Calculated properties

TiNb2V (space group F-43m) was studied in BEEF-vdW, where its density of states within about 0.2 eV of the Fermi energy equals 1.970 states/eV per atom and its ⟨vF⟩ equals 3.450 10⁵ m/s.
Cr on the Mg site (CrMg) in layered hexagonal MgMoN₂ (1 in 8) was studied in r²SCAN, where its substitution energy equals 2.09 eV.
Within r2SCAN+D3(BJ)-ATM, the (11-20) surface of InGa3AsSb3 (space group R3m) (10.8 Å film) is found to have an ionisation energy of 4.81 eV.
Within r2SCAN+D3(BJ), a freestanding sheet of AuAsTe (space group Pca2₁) (2 layers) is found to have a cleaving energy of 0.46 J/m^2.
Within r²SCAN, Cu₂HfS₂Se (space group C2/m) is found to have a conduction-band effective mass of 0.79 mₑ.
A thin (100)-oriented layer of CuFeSb (about 8 Å thick, with Au for the outermost Cu) was studied in r²SCAN, where its net magnetization equals 0.87 μB per atom.
Vanadium on the Mo site in Ta₃W₃Mo (space group R3m) (1 in 4) was studied in r2SCAN+rVV10, where its density of states within about 0.4 eV of the Fermi energy equals 0.635 states/eV per atom.
Fe₄IrCoSi₂ (space group P4̄m2) was studied in HSE12s, where its density of states within about 0.4 eV of the Fermi energy equals 0.312 states/eV per atom, its spin polarization near the Fermi level equals -20.21 % and its largest local magnetic moment (spin contribution) equals 3.316 Bohr magnetons.